* LaLuO$_{3}$(10$\bar{1}$1) surface (R$\bar{3}$, no. 148), d$_{slab}$ = 9.6 Å: r²SCAN+D3(BJ) (remark: doubtful: it includes the strain energy of another functional's geometry) surface energy γ 1.52 J/m²
* Ca$_{2}$Pt$_{7}$ZnP$_{3}$ (I$\bar{4}$m2, no. 119), neutral vacancy on the phosphorus sublattice (4-fold site), 26-atom supercell, referenced to the pure elements: r²SCAN+SOC (remark: doubtful: it includes the strain energy of another functional's geometry) defect formation energy 3.09 eV
* MgCdZn6O8 (P3m1), neutral O vacancy (site 3 of 4), 32-atom cell, from the pure elements: r2SCAN meta-GGA defect formation energy 4.77 eV
* Sc2AgGa (Fm-3m), Pb substituting for Ga, 1 in 8: HSE06 hybrid DFT density of states within about 0.4 eV of the Fermi energy 0.510 states/eV per atom
* K$_{3}$Ag$_{2}$AuAs$_{2}$ (C2/m, no. 12): DFT (PBEsol) cell volume per atom 26.8 Å³/atom
* K$_{2}$AuMnBr$_{6}$ (P$\bar{1}$, no. 2), cesium-on-potassium substitution, 1 in every 6 substituted: PET-OMat-S (machine-learned potential) substitutional energy -0.28 eV
* InSbGeTe4 (R3m), sheet, 2 layers: r²SCAN+rVV10 mean distance to the closest neighbouring atom 2.947 Å, thickness d from the bottommost to the topmost atom 24.23 Å, mean interlayer spacing ⟨d⟩ 13.68 Å
* Sc$_{2}$Zr$_{3}$Zn$_{2}$ (R3m, no. 160): HISS density of states within about 0.4 eV of the Fermi energy 0.429 states/eV per atom
* Mg$_{3}$Y$_{3}$PdGa$_{2}$ (P31m, no. 157), neutral antisite palladium on the gallium sublattice, 27-atom supercell: LAK density of states within about 0.4 eV of the Fermi energy 0.679 states/eV per atom
* M-YNbO$_{4}$, selenium-on-niobium substitution, 1 in every 4 substituted: DFT-LDA (remark: doubtful: it includes the strain energy of another functional's geometry) substitutional energy 8.71 eV
* RbKC$_{2}$(010) surface (Pnma, no. 62), d$_{slab}$ = 14.3 Å: HISS calculated minimum direct band gap 4.109 eV
* Sc$_{4}$RhPd$_{2}$In (R$\bar{3}$m, no. 166), neutral antisite palladium on the indium sublattice, 32-atom supercell, referenced to the pure elements: MACE-MPA-0 (machine-learned potential) defect formation energy -0.93 eV
* In$_{2}$GaPSb$_{2}$(100) surface (I$\bar{4}$m2, no. 119), d$_{slab}$ = 4.4 Å: r2SCAN meta-GGA surface energy γ 0.43 J/m²
* MgSc2SnO6 (R3), Cu substituting for Mg, 1 in 4: r2SCAN meta-GGA total magnetic moment per cell 1 μ_B, maximum local spin moment 0.683 μ_B
* Ca$_{2}$Pt$_{3}$ZnSi$_{4}$ (P$\bar{4}$m2, no. 115), neutral vacancy on the silicon sublattice (site 3 of 3), 40-atom supercell: HSEsol density of states within about 0.4 eV of the Fermi energy 0.303 states/eV per atom
* Sn$_{5}$Te$_{6}$ (C2/m, no. 12), selenium-on-tellurium substitution (site 1 of 2), 1 in every 18 substituted: DFT (PBEsol) density of states within about 0.4 eV of the Fermi energy 0.482 states/eV per atom